DFT results

When a germanium-for-aluminum substitution (Ge_Al) in ordered AlSb0.75As0.25 (P-43m, cubic) (chemically ordered alloy) is calculated with r²SCAN+rVV10 (remark: this charge state isn't settled), the distance from the Ge atom to its nearest neighbour, As (charge 0) is 2.67 Å and the displacement of the Ge atom from the lattice site (charge 0) is 0.02 Å.